First-principles data

Q: What does DFT (PBEsol) give for Ti2CaBaO6 (space group Fm-3m, No. 225) (+2.4% biaxial (001) strain at constant perpendicular cell length)?
A: The calculated smallest direct gap is 1.657 eV.

Q: What does MACE-MPA-0 (machine-learned potential) give for Ge5Si9 (space group R3m, No. 160) (+3% biaxial strain parallel to (10-10))?
A: The energy relative to the unstrained structure is 18.58 meV/atom and the half-trace of the in-plane stress tensor (compression negative) is 4.469 GPa.